| Crystal | Symmetry | Case | Functional | Result |
|---|---|---|---|---|
| Cu | Fm-3m | adsorbed atomic N on the (111) surface, unreconstructed, with the A step (close-packed, with a square microfacet), on the vicinal (557) surface with terraces 12.4 Å wide, one N per 7.6 Å of step, with N at the step, in an fcc hollow, bonded to 1 Cu of the step's edge and 2 Cu of the terrace | DFT-PBEsol | height relative to the unrelaxed step edge 0.96 Å; lateral offset from the unrelaxed step edge toward the lower terrace -1.34 Å; shortest N-Cu interatomic distance 1.81 Å |
| cubic Pt | #225 | adsorbed H* on the (111) facet, surface: unreconstructed (557), step type: A, terrace width: 13.6 Å, step length per H: 8.3 Å, site: fcc hollow at step, coordination: 1 Pt (terrace) + 2 Pt (step foot) | DFT-PBEsol | height relative to the unrelaxed step edge -1.21 Å; lateral offset from the unrelaxed step edge toward the lower terrace 2.48 Å; shortest H-Pt interatomic distance 1.83 Å |
| cubic Mo | #229 | Ru solute atom at the (110) surface, unreconstructed vicinal (5 4 -1) surface, steps along [1-11], terrace width 11.5 Å, one Ru per 8.1 Å of step length, Ru adatom attached to the step | DFT-PBEsol | height relative to the unrelaxed step edge -0.36 Å; lateral offset from the unrelaxed step edge toward the lower terrace 2.42 Å; shortest Ru-Mo interatomic distance 2.38 Å |
| hexagonal Ru | #194 | adsorbed Cl* on the (0001) facet, unreconstructed vicinal (01-19) surface, close-packed A-type step (square microfacet), alternating A and B steps, average terrace width 10.5 Å, one Cl per 8.1 Å of step length, Cl at a step site bound to 1 step-edge Ru | DFT-PBEsol | height relative to the unrelaxed step edge 1.82 Å; lateral offset from the unrelaxed step edge toward the lower terrace 1.07 Å; shortest Cl-Ru interatomic distance 2.23 Å |
| cubic Ni | #225 | Cd solute atom at the (111) surface, Cd_ad bound to the close-packed B-step with a triangular microfacet, one adatom per 7.3 Å step length, non-reconstructed (332) vicinal slab, 11.3 Å terraces | DFT-PBEsol | height relative to the unrelaxed step edge 0.19 Å; lateral offset from the unrelaxed step edge toward the lower terrace 2.26 Å; shortest Cd-Ni interatomic distance 2.61 Å |